Br5Cl3K8 in R-3m by r2SCAN+rVV10 => average net Bader charge per K atom 0.84 e, average net Bader charge per Br atom -0.83 e, average net Bader charge per Cl atom -0.86 e
Al20ErV2 in Fd-3m by r²SCAN => Er 5d PDOS at EF (states/eV/Er atom) 0.47, V 3d PDOS at EF (states/eV/V atom) 0.77, Al 3p PDOS at EF (states/eV/Al atom) 0.18
MgPtRh2 in Imma by r²SCAN => average Bader volume of Mg 5.0 Å³, average Bader volume of Rh 16.4 Å³, average Bader volume of Pt 20.1 Å³
GaO13Pb4Sb3 in R3m by r²SCAN => number of electrons in occupied 4p states per Ga atom 0.8, gallium 4p band centre (filled states only, valence band top at zero) -3.83 eV, number of electrons in occupied 5s states per Sb atom 0.7, antimony 5s band centre (filled states only, valence band top at zero) -8.51 eV, number of electrons in occupied 5p states per Sb atom 1.1, antimony 5p band centre (filled states only, valence band top at zero) -5.10 eV